Computed values

According to r²SCAN+rVV10, polar o-ZrO$_{2}$ with 6.25% of the cations replaced by Ga and 1.56% of the O sites left vacant as compensation ((001)-oriented film at -3% biaxial strain, single Zr$_{30}$Ga$_{2}$O$_{63}$ special quasirandom structure) has a crystal volume per cation-sublattice site of 32.36 Å³, a mean polar displacement of the anions from their fluorite sites of 0.260 Å and a mean of the two in-plane normal stresses (positive in tension) of -14.2 GPa.
At the HSE06 ΔSCF on r²SCAN+rVV10 geometries level, a C atom (in C8H23HfN4; bonded to 2 H, N and C; one of 2 alike) of the adsorbed product of the step O-Hf(NEtMe)3* + Me2NNH2 → O-Hf(NEtMe)2(NHNMe2)* + HNEtMe (earlier: Hf(NEtMe)4 binds at O-H and loses NEtMe as HNEtMe) on α-cristobalite SiO$_{2}$(101) surface with 4.9 single silanol groups per nm² (θ = 0.61 nm⁻²) (remark: its lab check passed, but had no case like this; the product may have lower forms) shows a BE(C 1s) relative to E$_{vac}$ of the surface prior to adsorption (single-line experimental calibration) of 290.55 eV.
According to PBEsol ΔSCF on HSE06 geometries, an O atom (bonded to 3 Al at 1.79 to 2.19 Å and 1 Hf at 2.34 Å; 2.4 Å from the defect's centre; 1.5 Å into the amorphous Al2O3 from the interface) at an O vacancy (charge +2; 0.3 Å into the amorphous Al2O3 from the interface) in a stack of a-HfO$_{2}$-coated a-Al$_{2}$O$_{3}$ (remark: atoms' shifts narrowly missed their lab check; one small model of the interface; includes a wider rearrangement of the stack; atoms move off their sites; the defect has rebonded away from its first site) has a XPS binding-energy shift of O 1s from the same atom's defect-free value of 0.59 eV, an initial-state component of the O 1s CLS vs. the same atom in the defect-free cell of 0.81 eV and a screening part of the defect-induced O 1s core-level shift (same atom, with vs. without the defect) of -0.22 eV.
According to r²SCAN on r²SCAN+rVV10 geometries, a surface Al atom (bonded to 5 O and F; 3.2 Å below the surface's top heavy atom; one of 14 alike) of fluorinated α-Al2O3(0001), with 5.1 terminal F and 5.1 bridging F per nm² has a ground-state QTAIM charge of Al of 2.51 e, a final-state Bader charge of Al, including the core-hole charge of 3.00 e and a highest minus lowest initial-state Al 2p3/2 core-level shift (CLS) among like atoms of 0.33 eV.
At the r²SCAN+rVV10 level, the reaction Ru(tmm)(CO)3 → Ru(tmm)(CO)2* + CO (Ru(tmm)(CO)3 = tricarbonyl(trimethylenemethane)ruthenium) at a full inhibitor layer of hexafluoroacetylacetone (enol) (bound by Hhfac + NH2* → C5HO2F6* + NH3; 1.7 per nm²) on a-Si$_{3}$N$_{4}$ with 4.3 NH$_{2}$/nm² and 4.3 NH/nm² (1.16 nm² periodic slab model) (remark: an unconfirmed saddle; one patch of a glass that a learned potential made; the slab has a lower form) shows a reacting Ru-N distance at the transition state of 2.77 Å and a reacting Ru-C distance at the transition state of 2.72 Å.
At the B2GP-PLYP-D3(BJ)//ωB97X-D3(BJ) level, dissociative electron ionisation of an isolated ZrCl$_{3}$(OSiH$_{3}$) molecule giving neutral ZrCl$_{2}$(OSiH$_{3}$), Cl⁺ and 2 outgoing electrons (remark: not checked against measurements) shows a thermodynamic threshold (T = 0 K) of 17.91 eV.
At the PBEsol on HSE06 geometries level, a vacancy of Ga next to interstitial H in zinc-blende GaAs [F-43m] (charge 0, spin 1, about Cs symmetry, nucleus: As with 3 Ga at 2.44 to 2.46 Å, with the most spin, mean of 2 alike) (remark: the ground state is unsure; not a gapped ground state in this method; the isotropic part lacks core polarization; in a test radical the isotropic part was over 25% off the all-electron value) shows a ⁷⁵As isotropic hfcc of 102 MHz and a ⁷⁵As dipolar hyperfine coupling A$_{dip}$ (A∥ = A$_{iso}$ + 2A_dip) of 44.1 MHz.
At the rev-vdW-DF2 on r²SCAN+rVV10 geometries level, one H2 molecule in a-HfSiO$_{4}$ (guest in the most stable position of one cell, its centre 2.56 Å from the nearest atom of the empty glass, nearest guest–host pair H–O at 2.45 Å) (remark: not checked against measurements; a learned potential made the glass) shows an insertion energy (from the gas phase, negative when bound) of -0.20 eV.